First-principles data

1. magnesium iridium silicide Mg2Ir3Si in R-3m, #166, (01-15) surface: r2SCAN E_surf 1.8 J/m²
2. molybdenum nickel phosphide Mo2NiP in C2/m, #12, (100) surface, spin-restricted: r2SCAN E_surf 2.4 J/m²